crystal, space group, theory, density of states within about 0.2 eV of the Fermi level [states/eV per atom]
InNi6Sb, "P-6m2, No. 187", HSE06, 0.369